[HSE06] tetragonal Ca₂Pd₂Bi [P4/mbm], (100) surface plane, 3.9-Å-thick slab: electron work function = 2.9 eV
[PBEsol] Rb₂NiS₂, thin film exposing the (010) face, ~11 Å thick, indexed on the ordered crystal's axes, outermost S replaced by Te: electron work function = 3.7 eV
[BEEF-vdW] tetragonal Zr₄AuGa [P4/mcc], (101) surface plane, 8.4-Å-thick slab: electron work function = 3.8 eV
[r2SCAN] rhombohedral LaFe [R3̄m], (112̄0) surface plane, 7.9-Å-thick slab (remark: doubtful): electron work function = 3.0 eV